Q: What does RPBE on r2SCAN geometries give for La_Zr substitutional defect in amorphous Zr41Si11N48 (averaged over the different sites) (remark: not checked against measurements; a learned potential made the glass; some hops differ from the host atom's; sites were chosen for an easy hop of the host's atom)?
A: The binding energy to a neighboring Zr vacancy (positive = attractive) is 0.25 eV and the excess activation energy of vacancy-mediated hopping over Zr's own (hop barrier difference less vacancy binding) is -1.33 eV.

Task: estimate the RPBE on r2SCAN geometries result for Li_Zr substitutional defect in amorphous Cu50Zr50 (averaged over the different sites) (remark: not checked against measurements; a learned potential made the glass; only 1 site gave a value; sites were chosen for an easy hop of the host's atom).
Answer: binding energy to a neighboring Zr vacancy (positive = attractive) -0.01 eV and migration barrier into a neighboring Zr vacancy 0.24 eV

Q: What does PBEsol on r2SCAN geometries give for Hf_Zr substitutional defect in amorphous Cu50Zr50 (averaged over the different sites) (remark: not checked against measurements; a learned potential made the glass; only 1 site gave a value; sites were chosen for an easy hop of the host's atom)?
A: The binding energy to a neighboring Zr vacancy (positive = attractive) is -0.09 eV and the migration barrier into a neighboring Zr vacancy is 0.37 eV.